Ti2NbRh3 (No. 123) by r2SCAN+SOC (remark: doubtful: it includes the strain energy of another functional's geometry) → formation energy from the elements -0.70 eV per atom
K5H4Br (Immm) by GGA-PBEsol → average electron effective mass 0.61 m0
ordered CaMg2S0.5Se2.5 (No. 2) by PET-OMat-S+D3(BJ) (machine-learned potential) → polycrystalline transverse sound velocity 3.251 km s⁻¹, θ_D from elastic constants 386.5 K
Ag3NbO4 (No. 44), same cell size and shape as In3NbO4 by GGA-PBEsol → DOS near E_F (about ±0.2 eV) 0.291 states/eV per atom
CrAu8 (No. 139) by GGA-PBEsol → C13 157.0 GPa, C33 187.2 GPa, C44 38.95 GPa, maximum local spin moment 3.710 μB, ν (Hill average) 0.425, longitudinal sound velocity v_l (polycrystalline) 3.366 km s⁻¹
ordered Mg0.2Cd0.8S0.6Te0.4 (No. 160) by LDA → average volume per atom 27.7 Å^3/atom
HfIrGe2 (No. 129) by GGA-PBEsol → C33 239.1 GPa, C44 83.73 GPa, ν (Hill average) 0.262, longitudinal sound velocity v_l (polycrystalline) 4.501 km s⁻¹, polycrystalline transverse sound velocity 2.555 km s⁻¹, θ_D from elastic constants 331.1 K
ordered Sn0.25Ge0.75Se2 (No. 5) by r²SCAN → orientationally averaged effective hole mass (harmonic average) 0.528 m0, isotropic shear modulus μ (Hill approximation) 11.44 GPa, VRH Young's modulus 28.41 GPa, max. Γ phonon freq. (computed cell) 295.3 cm-1, energy of mixing ΔE_mix (reference states: GeSe2 and SnSe2, both in space group I-42d) 0.778 meV/atom, ν (Hill average) 0.241
SrTiPt2In (No. 119) by PET-MAD-S 1.6 (machine-learned potential) → C44 28.29 GPa, ν (Hill average) 0.359, longitudinal sound velocity v_l (polycrystalline) 3.691 km s⁻¹, polycrystalline transverse sound velocity 1.729 km s⁻¹, θ_D from elastic constants 207.9 K
TaHfC2 (No. 160) by BEEF-vdW → DOS near E_F (about ±0.2 eV) 0.426 states/eV per atom, average band velocity magnitude at E_F 3.997 10⁵ m/s
CaLaAsS (R3m) by HSE06 → a-axis lattice constant 4.262 Å, c lattice constant 20.47 Å, crystal density 4.424 g/cm³, mean nearest-neighbor separation 2.982 Å, mean separation ⟨d⟩ between arsenic and its 6 closest neighbors 2.982 Å
Mn3AuN (No. 221) by WC (remark: not the ground state) → calculated band gap 0.00 eV
HfGeO4 (No. 65), at a pressure of 10 GPa by LDA → calculated band gap 1.73 eV
Y2H2ClI3 (P3m1) by SCAN → calculated band gap 3.47 eV
MoPd (No. 51) by LDA → formation energy from the elements -0.07 eV per atom
SbTe5 (No. 10) by WC → DOS near E_F (about ±0.4 eV) 0.455 states/eV per atom
PbGe2Br6 (C2/m) by r2SCAN+rVV10 → calculated minimum direct band gap 2.521 eV
In2SnBi2 (No. 12) by r²SCAN → lowest Γ-point phonon frequency excluding acoustic modes (imaginary reported as negative) 13.97 cm-1
Cu3In2GaTe6 (No. 8) by GGA-PBEsol → average volume per atom 28.6 Å^3/atom
Ca6Si2O (Fm-3m) by HSE06 → calculated minimum direct band gap 0.855 eV
ordered In0.75Ga0.25P0.25Sb0.75 (No. 160), at a pressure of 0.5 GPa by HSE06 → average volume per atom 30.8 Å^3/atom
ordered In0.25Al0.75Sb0.5As0.5 (No. 38) by r²SCAN → orientationally averaged effective hole mass (harmonic average) 0.170 m0
SrPbLaTaO6 (No. 8) by WC → calculated band gap 3.04 eV
Be4IrIn (No. 216) by PET-OMAD-S (machine-learned potential) → average volume per atom 10.6 Å^3/atom